Si(111), with one H on each top Si atom, after replacing 2.6 H per nm² by Cl, removal of one surface atom as SiCl(g), 1.15 nm² cell by RPBE//r²SCAN+rVV10 (remark: not checked against measurements; an upper bound) => energy cost of removal at the easiest site found, with any ligands abstracted from the surface 5.19 eV